Simulation summary

LDA predicts that RbC8 in Fddd (remark: doubtful) has an electronic DOS in a window of about ±0.4 eV centered on the Fermi energy of 0.189 states/eV per atom.
PBEsol predicts that yavapaiite-type BaMoP$_2$O$_8$ (remark: doubtful) has an electronic DOS in a window of about ±0.4 eV centered on the Fermi energy of 0.244 states/eV per atom and a spin polarisation near the Fermi level of 99.21 %.
PBE gives CaPdCoSb$_{2}$ in I$\bar{4}$m2, no. 119 (on the lattice of CaPdCoAs2) an electronic DOS in a window of about ±0.4 eV centered on the Fermi energy of 0.645 states/eV per atom and a largest local spin magnetic moment μ$_{spin}$ of 0.768 μB.
LDA predicts that MgTi$_2$O$_4$ in Fd$\bar{3}$m (at 10 GPa) has an electronic DOS in a window of about ±0.4 eV centered on the Fermi energy of 0.518 states/eV per atom.
PBE predicts that SnPb9Si6 in P3m1 has an electronic DOS in a window of about ±0.4 eV centered on the Fermi energy of 0.366 states/eV per atom.
rVV10 gives Zr$_2$SeTe$_3$ in P3m1 (fixed Mo$_2$SeTe$_3$ cell) an electronic DOS in a window of about ±0.4 eV centered on the Fermi energy of 0.889 states/eV per atom, a c$_{11}$ of -17.16 GPa, a c$_{12}$ of 88.36 GPa, a c$_{13}$ of 60.03 GPa, a c$_{33}$ of 103.1 GPa and a c$_{44}$ of 11.47 GPa.
PBEsol predicts that Th3Cd5 in Cmcm has an electronic DOS in a window of about ±0.4 eV centered on the Fermi energy of 0.956 states/eV per atom.
PBE gives Be3MnAu3Ag in R3 an electronic DOS in a window of about ±0.4 eV centered on the Fermi energy of 0.295 states/eV per atom and a largest local spin magnetic moment μ$_{spin}$ of 3.624 μB.
optB88-vdW gives orthorhombic palladium disulfide in Pbca (remark: doubtful) an electronic DOS in a window of about ±0.4 eV centered on the Fermi energy of 0.172 states/eV per atom.
PBEsol gives Mo4S7Se in R3m (on the lattice of Sn4S7Se) an electronic DOS in a window of about ±0.4 eV centered on the Fermi energy of 0.524 states/eV per atom, a spin polarisation near the Fermi level of 24.63 % and a largest local spin magnetic moment μ$_{spin}$ of 1.350 μB.
r²SCAN gives Ni$_2$H in R$\bar{3}$m (FM state) (remark: doubtful) an electronic DOS in a window of about ±0.4 eV centered on the Fermi energy of 0.947 states/eV per atom and a spin polarisation near the Fermi level of -61.24 %.
PBEsol gives Li2CaSi in Fm-3m (remark: doubtful) an electronic DOS in a window of about ±0.4 eV centered on the Fermi energy of 0.068 states/eV per atom.
LAK gives Ru$_3$IrO$_8$ in Cmmm (+2% biaxial (010) strain at constant perpendicular cell length) an electronic DOS in a window of about ±0.4 eV centered on the Fermi energy of 0.506 states/eV per atom, an energy difference ΔE with respect to the unstrained lattice of 17.48 meV per atom and a half-trace of the in-plane stress tensor (compression negative) of 12.78 GPa.
GFN1-xTB (tight binding) predicts that Si$_4$GeC$_2$Sn in Pm (Pm configuration, 71% heteroatomic pairs) has an electronic DOS in a window of about ±0.4 eV centered on the Fermi energy of 0.294 states/eV per atom.
r²SCAN gives W$_2$GeSiO$_8$ in P3m1 an electronic DOS in a window of about ±0.4 eV centered on the Fermi energy of 0.232 states/eV per atom.
r2SCAN+D3(BJ) gives Ga$_2$NP in P3m1 an electronic DOS in a window of about ±0.4 eV centered on the Fermi energy of 0.169 states/eV per atom.